Calculated properties

compound & system & method & remark & net Ir gain per ALD cycle at a substrate temperature of 200 °C [atoms/nm²] \\
\hline
thermal ALD of Ir on Ir(211) using Ir(CH2CHCH2)(CO)3 and O3 & doses: 10 Pa for 2 s then 100 Pa for 10 s, with 5 s purges & a mean-field microkinetic model on RPBE//rev-vdW-DF2 (worse than guessing on published processes) & this model missed its lab check; every site acts as a step edge in the model; the precursor already loosens a ligand as it lands; the model has no sink for the precursor's carbon, so any that stays limits growth; crowding rests on a rough rule; saturation is unsure, as dense layers rebuild the surface; etching, with solid C favoured; that may be false, as this functional puts deposition too far uphill; etching may be this functional's error & -5.8e+06 \\